Simulation summary

RaSr2PdO5 (Immm) was studied in DFT-r2SCAN, where its density of states within about 0.4 eV of the Fermi level equals 0.304 states/eV per atom.

Na substituting for Ti in Ti6Ir7Al16 (Fm-3m) (1 in 6) was studied in DFT-PBEsol, where its density of states within about 0.4 eV of the Fermi level equals 0.593 states/eV per atom.

Substitutional W on the Cr site in CrRu3 (P-6m2, No. 187) (1 in 9) was studied in DFT-r2SCAN, where its density of states within about 0.4 eV of the Fermi level equals 0.995 states/eV per atom.

Within DFT-PBEsol, a neutral W-on-Ti antisite in Ti2WAl (P4/mmm) (32-atom cell) is found to have a density of states within about 0.4 eV of the Fermi level of 0.640 states/eV per atom.

Substitutional Cu on the Ir site in Ti3Ir2Si3 (Cmcm, No. 63) (1 in 12) was studied in DFT-HSE06, where its density of states within about 0.4 eV of the Fermi level equals 0.443 states/eV per atom.

HfZr3C4 (R-3m, No. 166) was studied in DFT-PBEsol, where its density of states within about 0.4 eV of the Fermi level equals 0.159 states/eV per atom.

Within DFT (LDA), neutral Ga on the Nb site in Nb2Zn3Ga (R-3m, No. 166) (24-atom cell) is found to have a density of states within about 0.4 eV of the Fermi level of 0.482 states/eV per atom.

Within DFT-HSE06, substitutional P on the Si site (site 9 of 10) in Sn3GeSi10 (Cm, No. 8) (1 in 50) is found to have a density of states within about 0.4 eV of the Fermi level of 0.117 states/eV per atom.

A neutral B vacancy in NbBSe (R-3m, No. 166) (24-atom cell) was studied in optB88-vdW, where its density of states within about 0.4 eV of the Fermi level equals 0.310 states/eV per atom.

Within DFT-PBEsol, Gd3AlO (C222, No. 21) is found to have a density of states within about 0.4 eV of the Fermi level of 1.023 states/eV per atom and a largest spin moment on one atom of 6.921 μB.

Within DFT-r2SCAN, a neutral Cu vacancy in Pd7Cu (Fm-3m, No. 225) (32-atom cell) (remark: doubtful) is found to have a density of states within about 0.4 eV of the Fermi level of 1.352 states/eV per atom.

Ti2RuZn (P4/mmm, No. 123) was studied in DFT-HSE06, where its density of states within about 0.4 eV of the Fermi level equals 0.314 states/eV per atom.

Within DFT-HSE06, substitutional Sr on the Y site (next to 6 Ag and 4 Au) in Y2AuAg3 (P4mm, No. 99) (1 in 8) is found to have a density of states within about 0.4 eV of the Fermi level of 0.309 states/eV per atom.

Within DFT-HSE06, C substituting for B in IrB (P-6m2) (1 in 18) is found to have a density of states within about 0.4 eV of the Fermi level of 0.254 states/eV per atom.

Within DFT-PBEsol, a neutral Ni vacancy in ScNi4Au (F-43m, No. 216) (24-atom cell) is found to have a density of states within about 0.4 eV of the Fermi level of 1.121 states/eV per atom, a spin polarisation near the Fermi level of -16.21 %, a net spin moment of the cell of 2.604 μB and a largest spin moment on one atom of 0.251 μB.

A neutral Y vacancy (site 2 of 2) in Y3Pd12Ag (P4/mmm, No. 123) (32-atom cell) was studied in r²SCAN+rVV10, where its density of states within about 0.4 eV of the Fermi level equals 0.725 states/eV per atom.

Substitutional Al on the Zn site in BaAuZn2Si (I4mm, No. 107) (1 in 10) was studied in DFT-r2SCAN, where its density of states within about 0.4 eV of the Fermi level equals 0.358 states/eV per atom.

A neutral Al vacancy in Hf6RuAl2 (P-62m) (27-atom cell) was studied in DFT-HSE06, where its density of states within about 0.4 eV of the Fermi level equals 0.742 states/eV per atom.

InGa4Bi (F-43m, No. 216) was studied in N12, where its density of states within about 0.4 eV of the Fermi level equals 0.467 states/eV per atom.

Cs2TlMnCl6 (Fm-3m, No. 225) was studied in DFT-HSE06, where its density of states within about 0.4 eV of the Fermi level equals 0.142 states/eV per atom, its spin polarisation near the Fermi level equals 85.91 % and its largest spin moment on one atom equals 4.250 μB.

Substitutional Hf on the Zr site in ZrIrPtZn (I-4m2, No. 119) (1 in 8) was studied in DFT-HSE06, where its density of states within about 0.4 eV of the Fermi level equals 0.233 states/eV per atom.

YNbSi (P4/nmm, No. 129) was studied in DFT (LDA), where its density of states within about 0.4 eV of the Fermi level equals 0.829 states/eV per atom.

Within vdW-DF-C09, Ca4AuZn (P4/mmm, No. 123) is found to have a density of states within about 0.4 eV of the Fermi level of 0.760 states/eV per atom.

Within vdW-DF3-opt1, Sr4GaSi3 (Pmm2, No. 25) (remark: doubtful: the average over energy may be far from the value at the Fermi level itself, and can even change the other way) is found to have a density of states within about 0.4 eV of the Fermi level of 0.430 states/eV per atom.

Within DFT-PBEsol, substitutional Cd on the In site in ZnIn2 (Fm-3m, No. 225) (1 in 16) (remark: doubtful) is found to have a density of states within about 0.4 eV of the Fermi level of 0.343 states/eV per atom.

TiNbWRu (Pmmm, No. 47) was studied in DFT (LDA), where its density of states within about 0.4 eV of the Fermi level equals 0.629 states/eV per atom.

Substitutional Si on the Ga site in Ba2Pt3Ga (Pmm2, No. 25) (1 in 4) was studied in DFT-PBEsol, where its density of states within about 0.4 eV of the Fermi level equals 0.504 states/eV per atom.

A neutral As vacancy in SnAs (I4mm, No. 107) (32-atom cell) was studied in optB86b-vdW, where its density of states within about 0.4 eV of the Fermi level equals 0.341 states/eV per atom.

Within vdW-DF-C09, substitutional Co on the Cr site in WMo3CrC5 (Amm2, No. 38) (1 in 5) is found to have a density of states within about 0.4 eV of the Fermi level of 0.277 states/eV per atom.

Neutral Ir on the Mo site (next to 3 Ir, 10 Mo and 1 Pt) in Mo12Ir2PtAl (Pmm2, No. 25) (32-atom cell) was studied in DFT-PBEsol, where its density of states within about 0.4 eV of the Fermi level equals 0.827 states/eV per atom.

LaZnC (C2/m, No. 12) was studied in optB88-vdW, where its density of states within about 0.4 eV of the Fermi level equals 0.699 states/eV per atom.

Sr2Pd3AuSnGe3 (Cm, No. 8) was studied in DFT-PBEsol, where its density of states within about 0.4 eV of the Fermi level equals 0.475 states/eV per atom and its energy of mixing from Sr2Pd4SnGe3 and Sr2Au4SnGe3 in the P-4m2 structure equals -0.576 meV/atom.